{"formula": "α-quartz SiO2(0001) with 9.7 geminal silanols per nm²", "case": "etch step (*O)2SiCl2 + HCl(g) → (*O)SiCl3 + *OH (HCl breaking the Si-O back bond), 1.44 nm² cell", "xc": "r2SCAN+rVV10", "remark": "not checked against measurements", "reactant adsorption energy (negative if bound) [eV]": -0.30, "energy of the product state with respect to the non-interacting reactants [eV]": 0.86, "reaction energy E_rxn of product formation at the best site located, referenced to infinitely separated reactants [eV]": 0.15}